Computed values

compound, symmetry, method, in-plane (ab) hole effective mass [m₀], c-axis hole effective mass [m₀]
Cs2HgI2F2, No. 139, r2SCAN+rVV10, 1.8, 20